Calculations on an interstitial H atom (Hᵢ) in triclinic ordered Hf₀.₅Zr₀.₅O₂ (P1̄) (ordered phase of the alloy) with r²SCAN yield a Bader charge of the H atom in charge state +1 of 0.59 e and a Bader charge of the H atom in charge state -1 of -0.52 e.
With r²SCAN, we obtain for H replacing Si (H_Si) in FeSi-type ruthenium monosilicide a Bader charge of the H atom in charge state -2 of -0.16 e and a Bader charge of the H atom in charge state -3 of -0.16 e.
With r²SCAN, we obtain for H replacing As (H_As) in cubic gallium arsenide a Bader charge of the H atom in charge state +2 of -0.41 e, a Bader charge of the H atom in charge state 0 of -0.40 e and a Bader charge of the H atom in charge state -2 of -0.39 e.
Calculations on interstitial H in α-AlF3 (R-3c) with r²SCAN yield a Bader charge of the H atom in charge state +1 of 0.74 e, a Bader charge of the H atom in charge state 0 of 0.03 e and a Bader charge of the H atom in charge state -1 of -0.76 e.
Calculations on an interstitial H atom (Hᵢ) in α-gallium oxide with r²SCAN yield a Bader charge of the H atom in charge state +1 of 0.60 e.
Calculations on an interstitial H atom (Hᵢ) in B-tantalum pentoxide (C2/c) with r²SCAN yield a Bader charge of the H atom in charge state +1 of 0.64 e and a Bader charge of the H atom in charge state -1 of -0.37 e.
Calculations on H replacing O (H_O) in zeta-niobium pentoxide (site 8f (2 × Nb, mean bond length 1.94 Å)) with r²SCAN yield a Bader charge of the H atom in charge state +1 of -0.51 e.
Calculations on interstitial H in a stack of monoclinic HfO2(001) between TaC(001) electrodes (3.8 Å inside the electrode from interface 2, 7.5×10¹³ per cm²) with LAK (remark: one site in one model) yield a net Bader charge of the H atom of -0.21 e.
With r²SCAN+rVV10, we obtain for H replacing Se (H_Se) in rhombohedral indium monoselenide (3a site, CN = 3 (In), d_avg = 2.65 Å) a Bader charge of the H atom in charge state +1 of -0.44 e and a Bader charge of the H atom in charge state -1 of -0.39 e.